First-principles data

| Compound | Space group | expt. | Functional | ΔHf [eV/atom] |
|---|---|---|---|---|
| Hf3TaMn3Fe5 | P3m1 | - | r2SCAN meta-GGA | -0.14 |
| TlSrNpBr6 | P-31c | - | r²SCAN+rVV10 | -1.82 |
| LaNi6Si4 | P-6m2 | - | r2SCAN meta-GGA | -0.61 |
| BaNb4O5F | P4/mmm | - | r2SCAN meta-GGA | -2.67 |
| NiGeTe | Pmn21 | - | r2SCAN meta-GGA | -0.15 |
| EuCo2Si2 | I4/mmm | - | r2SCAN meta-GGA | -0.57 |
| BaPtCl6 | R-3m | BaPtCl6 (phase not stated): formation enthalpy -284.9 kcal/mol, or -1.544 eV/atom (298 K) | r²SCAN+rVV10 | -1.56 |
| TlGaNpBr6 | P42nm | - | r²SCAN+U | -1.24 |
| Rb3NpF7 | Cm | - | r²SCAN+U | -3.48 |
| Na2VOF5 | P1 | - | r2SCAN meta-GGA | -2.96 |
| UOICl | R3m | - | r²SCAN+rVV10 | -2.39 |
| AgSbSiO5 | Pnna | - | r2SCAN meta-GGA | -1.82 |
| Zr3CSbN | P-3m1 | - | r2SCAN meta-GGA | -1.18 |
| Ca3Ni7In2 | R-3m | - | r2SCAN meta-GGA | -0.14 |
| YTa3O9 | P1 | - | r2SCAN meta-GGA | -3.27 |
| La2Cu7Al12 | P-3 | - | r2SCAN meta-GGA | -0.32 |